{"compound": "monoclinic K₅AuBr₄", "space_group": "C2/m, #12", "method": "r²SCAN", "Br–neighbour distance averaged over the 6 closest atoms [Å]": 3.305}